Compound  Space group  System  Method  Seebeck coefficient at 900 K (doping 1e+18 per cm³) [μV/K]  Seebeck coefficient at 900 K (doping 1e+19 per cm³) [μV/K]  Seebeck coefficient at 900 K (doping 1e+20 per cm³) [μV/K]  Seebeck coefficient at 900 K (doping 1e+21 per cm³) [μV/K]
K3SbS4  Cmc21, orthorhombic  conduction electrons  r²SCAN with spin–orbit coupling  -703  -504  -307  -115